Computed values

- initially bare Al(111), after adsorbing 3.6 O per nm², removal of one surface atom as Al(g), 0.83 nm² cell: RPBE//r2SCAN+rVV10 (remark: not checked against measurements; an upper bound) removal energy (at the easiest site found, with any ligands taken from the surface) 4.11 eV